Simulation summary

Q: What does DFT (r2SCAN) give for the (110) facet of orthorhombic magnesium vanadium oxide MgV2O5 [Cmcm]?
A: The γ_surf is 0.97 J/m2.

Task: estimate the r2SCAN+rVV10 result for the (111) facet of monoclinic O6 P4 [P2_1/m].
Answer: γ_surf 0.14 J/m2

Q: What does DFT (r2SCAN) give for the (001) surface of Ba2GdMoO6 [I4/m]?
A: The γ_surf is 0.98 J/m2.

Task: estimate the r2SCAN+rVV10 result for the (10-1) facet of monoclinic strontium tin selenide Sr3Sn2Se7 [P2_1/c] (remark: perhaps lowered by a distortion).
Answer: γ_surf 0.51 J/m2